Calculated properties

Compound	Symmetry	Functional	E − E(P4/mbm) [meV atom⁻¹]
tetragonal SrTiO3	I4/mcm, tetragonal	GGA-PBEsol	-1.53